Crystal; Symmetry; Case; Theory; Remark; Result
H-free amorphous silicon oxycarbide with 9 at.% C (Si₄₂C₁₀O₆₄ model); -; reaction Si-O + CH3OH → Si-OCH3 + H-O of one molecule with one Si-O bond, one bond chosen as representative, 1.63 Å long, coordination 4 O at the attacked Si and 2 Si at the leaving O, angle at that O 134°; rev-vdW-DF2 on r²SCAN+rVV10 geometries; "the same calculation in r2SCAN+rVV10 missed its lab check on reaction energies; the glass is a bond-switching model"; reaction energy relative to the gas-phase molecule and the pristine glass (negative = exothermic) 0.86 eV
CH₃C(C)CH* dissociation into CH₃CCH* and C* on the Al/Ru-terminated RuAl(110) surface; -; -; rev-vdW-DF2; not checked against measurements; ΔE of reaction with adsorbates at infinite separation -0.61 eV
the reaction AlI3* + CuI* → AlI4* + Cu* on Al/Cu-terminated θ-CuAl2(101); -; -; rev-vdW-DF2; further bonds break past the saddle; "copper-iodine distance in the activated complex (bond being broken) 4.20 Å; TS Al···I distance (bond formation) 3.23 Å; rigid-slab imaginary frequency at the first-order saddle point, given as a positive number 34 cm^-1; net adsorbate charge at the transition state from Bader analysis -2.24 e; ZPE difference between transition state and initial state -0.01 eV"
amorphous SiO₂ with a surface OH density of 4.1 nm⁻²; -; band of the O-H stretch of OH bonded to Si (one mode per cell) at the reacting site before the step (O)2Hf(NEtMe)2* + H2O → (O)2Hf(NEtMe)(OH)* + HNEtMe (earlier: Hf(NEtMe)4 binds at O-H and loses NEtMe as HNEtMe, then the grafted group loses NEtMe as HNEtMe to another O-H), simulation cell of 1.5 nm²; r²SCAN+rVV10; "not checked against measurements; one small patch, and a learned potential made the glass"; infrared intensity per cell for polarization perpendicular to the surface 33 km/mol
ZrO₂:Al (tetragonal P42/nmc, 12.5 cat.% Al, compensating V_O at 3.12% of O sites, dopants sequentially filling adjacent cation planes ⊥ polar-phase c axis); -; variable-cell relaxation to zero stress, Zr₂₈Al₄O₆₂ supercell; LDA; "the same calculation in r2SCAN+rVV10 missed its lab check; the cell is held, and may deform if free; functionals disagree widely"; "orientationally averaged static dielectric constant, clamped cell 44.0; lowest eigenvalue of the clamped static dielectric tensor 21.7; intermediate principal value of the clamped static dielectric tensor 45.5; ε_max^S (static, largest principal value) 64.9"
m-HfO₂; -; W replacing Hf neighboring Si replacing Hf (W(Hf)–Si(Hf)), net spin moment: 1 μB for charge +1, 2 μB for charge 0, metastable defect configuration for charge +1; HISS; "the host also self-traps holes; such values missed their lab check"; "vertical emission energy for radiative hole capture at charge state 0 2.79 eV; vertical excitation energy from the VBM to the defect level, initial charge state +1 4.77 eV"
α-Al₂O₃ (0001) (hydroxylated, bridging OH: 15.3 nm⁻²); -; "O atom (in a molecule with no bond to the surface; bonded to H and O; accepting an H bond from O, donating an H bond to O) of intact adsorbed H2O2, 0.73 nm⁻² coverage"; r²SCAN ΔSCF on r²SCAN+rVV10 geometries; less sure, as electrons probably drifted into a level that the hole pulls down; "O 1s BE (vs. E_vac of the adsorbate-free surface, one-point calibration to experiment) 538.21 eV; O 1s chemical shift referenced to the substrate's own O 1s line 3.97 eV; O 1s core-level shift from the substrate line (final-state part only) 1.01 eV"
amorphous InGaZnO_x (In/Ga/Zn molar ratio 3/2/1); -; "O atom (bonded to 1 Ga and 2 Zn; 3.10 Å from the defect) at an O vacancy holding one H (charge -1; as H on metal; the missing O was bonded to 1 In, 1 Ga and 1 Zn; nearest metals In at 1.9 Å, Ga at 2.0 Å, Zn at 2.4 Å, In at 2.5 Å and Ga at 3.0 Å)"; LAK on r²SCAN geometries; "such values missed their lab check; a learned potential made the glass; it may ionize in a larger cell; metals trap two of the electrons, and in HSE06 such forms are almost never as stable as charge +1; includes a lasting rearrangement of the glass"; nuclear quadrupole coupling constant C_Q of ¹⁷O 3.87 MHz
reaction Ir(CH2CHCHCH2)(Cp)* + O* → Ir(CH2CHCHCH2)* + cyclo[CH(O)CHCHCHCH]* on Ir(211) precovered with 7.7 O per nm²; -; A = 1.82 nm²; RPBE//rev-vdW-DF2; "the path's real top is probably higher; only an estimate, as no saddle converged"; reaction barrier referenced to the separately adsorbed reactants 2.48 eV
beta-Si3N4; P63/m; Hf on Si's site, charge -2, no free-carrier scattering, 1e20 defects/cm³; PBEsol (partly with r²SCAN force constants) + T-matrix and Boltzmann transport; "the same calculation in r2SCAN missed its lab check on dopants that give free carriers; the defect's scattering is probably a little low; this method makes the pure crystal's conductivity far too high"; "average inverse phonon lifetime due to defects at 2 THz 17 ns⁻¹; average inverse phonon lifetime due to defects at 3 THz 420 ns⁻¹; average inverse phonon lifetime due to defects at 4 THz 410 ns⁻¹; average inverse phonon lifetime due to defects at 6 THz 250 ns⁻¹; average inverse phonon lifetime due to defects at 8 THz 220 ns⁻¹; average inverse phonon lifetime due to defects at 12 THz 190 ns⁻¹"
amorphous Ga-Zn oxide (Ga:Zn = 2:1); -; "O atom (bonded to 2 Ga and 1 Zn; 3.50 Å from the defect) at an O vacancy holding two H (charge 0; as two H on metals; the missing O was bonded to 2 Ga and 1 Zn; nearest metals Ga at 2.0 Å, Zn at 2.0 Å, Ga at 2.3 Å, Ga at 3.2 Å and Ga at 3.2 Å)"; r²SCAN; "such values missed their lab check; a learned potential made the glass; the sign means little, as η is near 1"; "nuclear quadrupole coupling constant C_Q of ¹⁷O -5.19 MHz; electric field gradient asymmetry parameter 0.94"
zinc-blende SZn; -; vacant S site (Va(S)), total magnetic moment 0 μB for q = 0 and 1 μB for q = -1; HSE06; -; "(0/-) charge transition level above the VBM 3.10 eV; (0/-) charge transition level below the CBM 0.28 eV"
4H-CSi; No. 186; vacant C site neighboring O replacing C (Va(C)–O(C)), on a hexagonal C lattice site and a quasi-cubic C lattice site, respectively, total spin moment 1 μB in the +1 charge state and 0 μB in the 0 charge state; HISS; such values missed their lab check; "luminescence band width at 0 K for capture of an electron by the defect with charge +1 0.43 eV; FWHM at 0 K of the luminescence from hole capture by a centre of charge 0 0.40 eV"
heavily doped GaAs (F-43m) with 3.12% substitution of Ga by Mn ([Mn] = 6.9×10²⁰ cm⁻³); -; periodic dopant array, charge state q = 0, cell fixed to the undoped r2SCAN lattice, local symmetry -43m, no SOC; r²SCAN; not checked against measurements; "rigid-band EV − EF of the undoped host at the same hole density 0.225 eV; DOS at the Fermi level in the rigid-band approximation (undoped host, same hole density) 4.7e+21 per eV per cm³"
intermetallic Nb₃Al; No. 223; free-standing 0.46 nm thick (100) film, 3-layer slab, Al/Nb-terminated on both sides; PBEsol on rescaled r²SCAN geometries; functionals differ widely on its moments; "highest atom-resolved magnetic moment 0.14 Bohr magnetons; lowest signed atom-resolved magnetic moment (positive along the largest moment) -0.04 Bohr magnetons; signed sum of atomic magnetic moments in the 7-atom cell 0.52 Bohr magnetons"
cubic Y2O3; Ia-3; Ni on Y's site, on the Y site with 6 O neighbours at a mean 2.28 Å, net spin 2 μB at charge -1 and 1 μB at charge -2, in a metastable form at charge -2; HISS; "a lower electronic state was found; the host also self-traps holes; such values missed their lab check"; vertical emission energy for radiative hole capture at charge state -2 3.47 eV